First-principles data

## W3S4Se2 (Cm), sheet, 2 layers
PBE+D3(BJ) results
remark: doubtful
electron affinity (EA): 4.43 eV

## Hg2ZnSeTe2 (Imm2, No. 44)
PET-MAD-S 1.6 (machine-learned potential) results
remark: without LO-TO splitting
maximum zone-center phonon frequency (no LO-TO splitting): 183 cm^-1

## CoWP (Pnma, No. 62)
DFT (PBE) results
DOS within ~0.4 eV of EF: 0.617 states/eV per atom

## trigermanium tetranitride (I-43d, No. 220)
DFT (PBEsol) results
remark: doubtful: it includes the strain energy of another functional's geometry
formation energy per atom: -0.10 eV per atom
measured: Ge3N4 (phase not stated): formation enthalpy -65.27 kJ/mol (298 K)

## L12 PtNi3(111), 6.3 Å film
r2SCAN meta-GGA results
spin polarization P close to the Fermi level: -80.48 %
maximum site-projected spin moment: 1.054 Bohr magnetons

## B1 calcium monosulfide
PET-MAD-S 1.6+D3(BJ) (machine-learned potential) results
modulus of rigidity (Hill average): 42.71 GPa
polycrystalline Young's modulus (Hill): 104.3 GPa
stiffness matrix element C11: 142.3 GPa
stiffness matrix element C12: 22.52 GPa
stiffness matrix element C44: 33.96 GPa
Poisson's ratio from the Hill-averaged bulk and shear moduli: 0.222

## RuGeS (Pmn2_1, No. 31), Mn substitutional on Ru, 12.5% Mn
r2SCAN meta-GGA results
a: 2.998 Å
cell length b: 5.292 Å
length of lattice vector c: 6.070 Å
average bond length at the dopant site (6 nearest neighbors): 2.434 Å
per-atom volume change ΔV/V0: 0.698 %

## TiCoSi(001) (Pnma, No. 62), 3.4 Å film
DFT (PBE) results
average nearest-neighbor distance: 2.353 Å
slab thickness between the outermost nuclei: 2.054 Å
smallest interatomic separation: 2.238 Å

## Ge5SiAsP5, S substitutional on P (site 2 of 5) in a sheet, 20% S
PBE+D3(BJ) results
remark: doubtful
electron work function: 4.65 eV

## Ti2NbSnS8 (P-1, No. 2)
r²SCAN+rVV10 results
remark: doubtful
DOS within ~0.4 eV of EF: 0.302 states/eV per atom

## Zr2Ta5C7 (C2/m, No. 12), neutral missing C atom (site 2 of 4), 28-atom cell
r2SCAN meta-GGA results
DOS within ~0.4 eV of EF: 0.293 states/eV per atom

## δ-WN (P-6m2), (11-20) surface, 10.0 Å film
r2SCAN meta-GGA results
surface energy σ: 1.83 J/m2